DFT results

When TiZn₂Ca₂N₄ [R3̄m] is calculated with r²SCAN, the calculated bandgap energy is 0.52 eV.
We ran r²SCAN on AuNiGdLa [Amm2] and found that its ρ_calc is 9.55 g/cm^3, its energy above the lowest-energy combination of other phases is 53 meV atom⁻¹, its cohesive energy (E_coh) is 4.56 eV/atom and its density of states at the Fermi level is 0.69 per eV per atom.
We ran HSE on NaRaSeF [R-3m] and found that its mean atomic volume is 27.8 Å3/atom.
When WPdSr₂O₆ [P2₁/c] is calculated with r2SCAN+rVV10, the ρ_calc is 7.15 g/cm^3 and the cohesive energy (E_coh) is 5.84 eV/atom.